Q: What does r2SCAN meta-GGA give for Fe2Se3 [C2/m, no. 12]?
A: The elastic stiffness constant C44 is 29.7 GPa, the elastic stiffness constant C55 is 29.2 GPa, the elastic stiffness constant C66 is 22.9 GPa, the elastic stiffness constant C15 is 3.6 GPa, the elastic stiffness constant C25 is -4.9 GPa and the elastic stiffness constant C35 is 2.3 GPa.

Q: What does r2SCAN meta-GGA give for NbSb3O8 [Pc, no. 7]?
A: The elastic stiffness constant C11 is 149 GPa, the elastic stiffness constant C12 is 61.1 GPa, the elastic stiffness constant C13 is 42.7 GPa, the elastic stiffness constant C22 is 204 GPa, the elastic stiffness constant C23 is 28.6 GPa and the elastic stiffness constant C33 is 203 GPa.

Q: What does r2SCAN+U give for Ba3Fe2O8 [C2/m, no. 12]?
A: The elastic stiffness constant C46 is -10.1 GPa.

Q: What does r2SCAN meta-GGA give for ScPd2Zn2 [C2/m, no. 12] (remark: elastically unstable)?
A: The elastic stiffness constant C11 is 148 GPa, the elastic stiffness constant C12 is 90.6 GPa, the elastic stiffness constant C13 is 62.2 GPa, the elastic stiffness constant C22 is 214 GPa, the elastic stiffness constant C23 is 58.2 GPa and the elastic stiffness constant C33 is 219 GPa.

Q: What does r2SCAN meta-GGA give for LaY4Au5 [P4/mmm]?
A: The elastic stiffness constant C11 is 129 GPa, the elastic stiffness constant C12 is 69.3 GPa, the elastic stiffness constant C13 is 69.1 GPa, the elastic stiffness constant C33 is 137 GPa, the elastic stiffness constant C44 is 29.1 GPa and the elastic stiffness constant C66 is 35.4 GPa.

Q: What does r2SCAN+U give for Na2UO2(BO3) [Cmcm, no. 63]?
A: The elastic stiffness constant C11 is 78.1 GPa, the elastic stiffness constant C12 is 22.3 GPa, the elastic stiffness constant C13 is 33.5 GPa, the elastic stiffness constant C22 is 240 GPa, the elastic stiffness constant C23 is 64.0 GPa and the elastic stiffness constant C33 is 245 GPa.

Q: What does r2SCAN meta-GGA give for CaAlSiN3 [P21, no. 4]?
A: The elastic stiffness constant C46 is -8.7 GPa.

Q: What does r2SCAN+U give for ordered Mg0.5Zn0.5VO3 [Cm, no. 8]?
A: The elastic stiffness constant C46 is -11.4 GPa.